Calculated properties

With SevenNet-0 (machine-learned potential), we obtain for a neutral O interstitial defect in ScRuGa₅ (P4/mmm) (28-atom host supercell, chemical potentials taken from the elemental phases) a formation energy E_f of -2.41 eV.
Calculations on a neutral Pt vacancy defect (site 2 of 4) in HfPt₉Sn₂ (P4/mmm) (24-atom host supercell, chemical potentials taken from the elemental phases) with SevenNet-0 (machine-learned potential) yield a formation energy E_f of 0.41 eV.
With optB88-vdW, we obtain for a neutral Pt interstitial in ordered PtS₀.₈Se₁.₂ (P-3m1) (60-atom host supercell, chemical potentials taken from the elemental phases) (remark: doubtful: it includes the strain energy of another functional's geometry) a formation energy E_f of 1.55 eV.
Calculations on a neutral La vacancy defect in La₂RuPt₃P₄ (P-4m2) (30-atom host supercell, chemical potentials taken from the elemental phases) with DFT (r2SCAN) yield a formation energy E_f of 4.60 eV.